## TlLi₂SbO₄ [No. 121]
r²SCAN results
reciprocal of the direction-averaged inverse hole effective mass: 1.286 mₑ

## YLiO2 [R-3m]
WC results
reciprocal of the direction-averaged inverse hole effective mass: 1.328 mₑ